Computed values

* polar Pca2₁ phase of HfO₂ with 18.8 cat.% Cr and compensating vacancies on 4.69% of O sites, zero stress, one Hf₂₆Cr₆O₆₁ special quasirandom structure (SQS): DFT-r2SCAN mean static permittivity (at fixed strain) 22.3, static permittivity along the long axis a (at fixed strain) 19.9, static permittivity along b (at fixed strain) 22.7, static permittivity along the polar axis c (at fixed strain) 24.5
* zinc-blende SiGe, Hg substituting for Si, ordered alloy, total magnetic moment 1 μB for q = -1 and 0 μB for q = -2: DFT-r2SCAN (remark: less sure for a partly filled level; such values missed their lab check) relaxation energy (charge -1, from the geometry of charge -2) 0.05 eV, Huang Rhys factor (charge -1, from the geometry of charge -2) 2.8, effective phonon energy (charge -1, along the -1/-2 configuration coordinate) 17 meV, relaxation energy (charge -2, from the geometry of charge -1) 0.05 eV, Huang Rhys factor (charge -2, from the geometry of charge -1) 3.0, effective phonon energy (charge -2, along the -1/-2 configuration coordinate) 18 meV
* AlMe2Cl adsorbed on GaN(0001), with three F for every four top Ga atoms, coverage 0.95 per nm², intact: rev-vdW-DF2//r²SCAN+rVV10 (remark: not checked against measurements; the slab has an unscreened polarization field; at best metastable, as a reacted form is lower in r2SCAN+rVV10; a bond of the surface opens) adsorption energy (against half a free [AlMe2Cl]2 molecule) -2.12 eV
* reaction SiH2Br* → SiHBr* + H* on Si-terminated ZrSi2(021) (axes c < a < b): harmonic transition-state theory on rev-vdW-DF2 (remark: this method missed its lab check on barriers) log10 of the forward rate constant in s⁻¹ (200 °C) 8.3, log10 of the forward rate constant in s⁻¹ (300 °C) 9.1, log10 of the forward rate constant in s⁻¹ (400 °C) 9.6, log10 of the backward rate constant in s⁻¹ (300 °C, per site at unit coverages) 5.9
* alpha-quartz SiO2 [P3221], B on Si's site, net spin 2 μB at charge +1 and 1 μB at charge 0, in a metastable form at charge +1: HISS (remark: the same atoms are lower as another defect; from an extrapolated curve; such values missed their lab check) relaxation energy (charge +1, from the geometry of charge 0) 1.51 eV, Huang Rhys factor (charge +1, from the geometry of charge 0) 34
* (Be, O)-codoped rock-salt AlN with 8.33% of the cations replaced by Be and 8.33% of the anions by O, zero stress, one Al₄₄Be₄N₄₄O₄ special quasirandom structure (SQS): DFT-PBEsol (remark: not checked against measurements) lattice constant a 4.029 Å
* heavily titanium-doped ZnO (P63mc, 2.78% of the zinc replaced, 1.2×10²¹ dopant atoms/cm³), without spin-orbit coupling, periodic arrangement of neutral dopant atoms, undoped bulk r2SCAN cell dimensions: LAK on r²SCAN geometries (remark: not checked against measurements) Fermi level above the conduction band edge 1.571 eV
* electron-induced cleavage of a free Ru(CO)₄ molecule into neutral Ru(CO)₃, the CO⁺ fragment ion and 2 outgoing electrons: CCSD(T)//ωB97X-D3(BJ) (remark: not checked against measurements) thermochemical threshold energy at 0 K 15.67 eV
* CuAl₂ [I4/mcm], Ta substituting for Al: DFT-r2SCAN (remark: not checked against measurements) formation energy relative to that of Ta's most stable site (extreme Cu-rich limit, where a native defect costs no energy) 0.00 eV, formation energy relative to that of Ta's most stable site (extreme Al-rich limit, where a native defect costs no energy) 0.00 eV, formation energy relative to that of Ta's most stable site (chemical potentials midway between their two extremes) 0.00 eV
* brookite TiO2 with 2 Ca for Ti and 2 O vacancies in 8 formula units, most stable configuration found, fully relaxed cell, P21 symmetry: HSE06 on r²SCAN+rVV10 geometries (remark: not checked against measurements; the brookite cell is probably only metastable; the brookite cell is partly reconstructed; the brookite cell's phonons weren't tested) computed band gap 4.47 eV
* amorphous form of Ga₂O₃, O atom (bonded to 3 Ga; 2.70 Å from the defect) at interstitial H (charge -1; as a hydroxyl; nearest metals Ga at 2.4 Å, Ga at 2.7 Å, Ga at 3.6 Å, Ga at 3.7 Å and Ga at 3.7 Å): DFT-r2SCAN (remark: not checked against measurements; a learned potential made the glass; metals trap two of the electrons, and in HSE06 such forms are almost never as stable as charge +1; without the cell's charged background, about 0.2 eV higher per unit of positive charge; with the core hole its sign may differ) initial-state O 1s binding-energy shift (relative to its element's mean in the defect-free film) 0.06 eV, initial-state O 1s binding-energy shift (relative to the same atom without the defect) 0.12 eV
* a-InGaZnO (In:Ga:Zn = 1:3:6), Zn atom (neighbours O at 1.97, 2.08 and 2.09 Å; H at 1.56 Å; nearest metal Ga at 2.97 Å; 1.56 Å from the defect) at interstitial H (charge -1; as H on metal; nearest metals Zn at 1.6 Å, Ga at 2.4 Å, Zn at 2.8 Å, Zn at 2.9 Å and Zn at 3.0 Å): r²SCAN ΔSCF (remark: not checked against measurements; a learned potential made the glass; usually not the lowest form at this charge; without the cell's charged background, about 0.2 eV higher per unit of positive charge) core-level Zn 2p binding-energy shift (relative to its element's mean in the defect-free film) 0.02 eV
* gas-phase dissociative electron attachment e⁻ + SiCl2(NMe2) → SiCl2 + NMe2⁻: B2GP-PLYP-D3(BJ)//ωB97X-D3(BJ) (remark: not checked against measurements) thermochemical threshold energy at 0 K 1.87 eV
* low-density a-InGaZnO₄ (ρ = 5.53 g/cm³), O atom (bonded to 1 Ga and 2 Zn at 1.80 to 1.94 Å), pristine structure from quench run 6: HSE06 on r²SCAN geometries (remark: such values missed their lab check; a learned potential made the glass) quadrupole coupling C_Q of ¹⁷O 5.54 MHz
* wurtzite AlN with 12.5% Mg and 4.17% Mo on the cation sublattice, 0 GPa, one Al₄₀Mg₆Mo₂N₄₈ quasirandom supercell, lowest of the unconstrained ferroelectric switching paths found, 48 formula units: r²SCAN+rVV10 (remark: not checked against measurements) switching barrier 73.6 meV per formula unit
* gaseous Ti(OH)4⁺, doublet, cation of: tetrahydroxotitanium: ωB97X-D3(BJ) zero-point energy 1.380 eV